DFT results

## Al3Ni (Pnma), interstitial Al, having pushed one Ni off its site
PBEsol + dilute-defect thermodynamics results
remark: not checked against measurements
effective defect formation energy in the stoichiometric compound at low temperature: 2.07 eV

## W5Si3 (I4/mcm, No. 140), native tungsten interstitial (W_i), having pushed one Si off its site
r²SCAN + dilute-defect thermodynamics results
remark: not checked against measurements; may not be converged with the cell's size
effective defect formation energy in the stoichiometric compound at low temperature: 5.58 eV

## Al3Y (P63/mmc, No. 194), vacancy on the yttrium sublattice (V_Y)
PBEsol + dilute-defect thermodynamics results
remark: not checked against measurements
effective defect formation energy in the stoichiometric compound at low temperature: 1.88 eV

## PtAl (P213, No. 198), antisite platinum on the aluminum sublattice (Pt_Al)
RPBE + dilute-defect thermodynamics results
remark: not checked against measurements
effective defect formation energy in the stoichiometric compound at low temperature: 1.41 eV

## Cu2Al3 (P-3m1, No. 164), vacancy on the aluminum sublattice (V_Al), the 1a Al site
r²SCAN + dilute-defect thermodynamics results
remark: not checked against measurements
effective defect formation energy in the stoichiometric compound at low temperature: 0.57 eV

## Al3Lu (Pm-3m, No. 221), native aluminum interstitial (Al_i)
RPBE + dilute-defect thermodynamics results
remark: not checked against measurements
effective defect formation energy in the stoichiometric compound at low temperature: 1.72 eV

## Mo3Al (Pm-3n, No. 223), native aluminum interstitial (Al_i)
PBEsol + dilute-defect thermodynamics results
remark: not checked against measurements; a host atom left its site as it relaxed; may not be converged with the cell's size
effective defect formation energy in the stoichiometric compound at low temperature: 7.25 eV

## Al5W (P6322), W vacancy
r²SCAN + dilute-defect thermodynamics results
remark: not checked against measurements
effective defect formation energy in the stoichiometric compound at low temperature: 2.18 eV

## Ni2Si (Pnma), Ni on Si's site
RPBE + dilute-defect thermodynamics results
remark: not checked against measurements
effective defect formation energy in the stoichiometric compound at low temperature: 0.83 eV

## ZrSi (Cmcm), interstitial Zr, having pushed one Si off its site
PBEsol + dilute-defect thermodynamics results
remark: not checked against measurements; may not be converged with the cell's size
effective defect formation energy in the stoichiometric compound at low temperature: 8.09 eV

## Pd2Al3 (P-3m1, No. 164), vacancy on the aluminum sublattice (V_Al), the 2d Al site
PBEsol + dilute-defect thermodynamics results
remark: not checked against measurements
effective defect formation energy in the stoichiometric compound at low temperature: 2.32 eV

## Ni3Si (Pm-3m), interstitial Ni
r²SCAN + dilute-defect thermodynamics results
remark: not checked against measurements; a host atom left its site as it relaxed; may not be converged with the cell's size
effective defect formation energy in the stoichiometric compound at low temperature: 3.90 eV

## Rh2Si (Pnma, No. 62), vacancy on the rhodium sublattice (V_Rh), the 4c Rh site whose nearest neighbor is Si at 2.47 Å
PBEsol + dilute-defect thermodynamics results
remark: not checked against measurements
effective defect formation energy in the stoichiometric compound at low temperature: 1.59 eV

## CoSi (P213), Co vacancy
PBEsol + dilute-defect thermodynamics results
remark: not checked against measurements
effective defect formation energy in the stoichiometric compound at low temperature: 1.36 eV

## PdAl (P213), Al on Pd's site
RPBE + dilute-defect thermodynamics results
remark: not checked against measurements
effective defect formation energy in the stoichiometric compound at low temperature: 1.45 eV

## Ru2Si (Pnma, No. 62), vacancy on the ruthenium sublattice (V_Ru), the 4c Ru site whose nearest neighbor is Si at 2.44 Å
PBEsol + dilute-defect thermodynamics results
remark: not checked against measurements
effective defect formation energy in the stoichiometric compound at low temperature: 1.64 eV